- ordered GaSBr0.5I0.5 in Pmm2: PET-OMat-S+D3(BJ) (machine-learned potential) VRH shear modulus G 16.34 GPa, VRH Young's modulus 40.32 GPa, Poisson's ratio from the Hill-averaged bulk and shear moduli 0.234
- Ag2ZnGeS4 in I-42m: PBEsol computed bandgap 0.5 eV; vs lab value: band gap 2.5 eV (tetragonal)